Computed values

crystal  functional  unit cell dimension a [angstrom]  measured
Pd  DFT-PBEsol  3.874  a = 3.882 Å (fcc, 293 K)